{"compound": "ordered MgGeAs1.5P0.5", "space_group": "C2", "method": "MACE-MPA-0 (machine-learned potential)", "lowest optical phonon at the zone centre (negative if imaginary) [cm⁻¹]": 71.17}